| formula | symmetry | system | functional | result |
|---|---|---|---|---|
| elemental ruthenium | P6$_{3}$/mmc, no. 194 | Co impurity on the (0001) surface, unreconstructed, with the B step (close-packed, with a triangular microfacet), on the vicinal (01-19) surface with terraces 10.5 Å wide on average, between A and B steps in turn, one Co per 8.1 Å of step, with Co attached to the step as an adatom | GGA-PBEsol | vertical distance above the unrelaxed step edge -0.32 Å; lateral position relative to the bulk-terminated step edge (lower-terrace side positive) 2.22 Å; shortest Co-Ru interatomic distance 2.36 Å |
| molybdenum | Im-3m, no. 229 | Ge impurity on the (110) surface, unreconstructed, with the step along [1-11], on the vicinal (5 4 -1) surface with terraces 11.5 Å wide, one Ge per 8.1 Å of step, with Ge in place of a step-edge Mo atom | GGA-PBEsol | vertical distance above the unrelaxed step edge -0.06 Å; lateral position relative to the bulk-terminated step edge (lower-terrace side positive) -0.04 Å; shortest Ge-Mo interatomic distance 2.68 Å |
| iridium | Fm-3m, no. 225 | Co impurity on the (111) surface, unreconstructed, with the B step (close-packed, with a triangular microfacet), on the vicinal (332) surface with terraces 12.5 Å wide, one Co per 8.1 Å of step, with Co in place of a step-edge Ir atom | GGA-PBEsol | vertical distance above the unrelaxed step edge -0.19 Å; lateral position relative to the bulk-terminated step edge (lower-terrace side positive) -0.19 Å; shortest Co-Ir interatomic distance 2.48 Å |